With PBEsol ΔSCF on r2SCAN+rVV10 geometries, we obtain for an I atom (bonded to Hf; accepting an H bond from N; one of 3 alike) of intact adsorbed HfI4 on amorphous Si₂N₂O surface bearing 1.7 NH₂, 3.4 OH and 3.4 NH nm⁻² (θ = 0.85 nm⁻²) (remark: not checked against measurements; one small patch, and a learned potential made the glass; the surface is metastable, as it has a lower form; a bond of the surface opens) a core-level I 3d5/2 binding-energy shift (relative to I bonded to Hf in gaseous HfI4) of -2.50 eV.

With r2SCAN ΔSCF on r2SCAN+rVV10 geometries, we obtain for an I atom (bonded to Ti; accepting 2 H bonds from O; one of 3 alike) of intact adsorbed TiI4 on a-HfO₂ functionalized with OH at 6.7 groups/nm² (θ = 0.84 nm⁻²) (remark: not checked against measurements; one small patch, and a learned potential made the glass) a core-level I 3d5/2 binding-energy shift (relative to I bonded to Ti in gaseous titanium tetraiodide) of -2.59 eV, an initial-state part of the I 3d5/2 shift (relative to I bonded to Ti in gaseous titanium tetraiodide) of -1.67 eV and a final-state (screening) part of the I 3d5/2 shift (relative to I bonded to Ti in gaseous titanium tetraiodide) of -0.92 eV.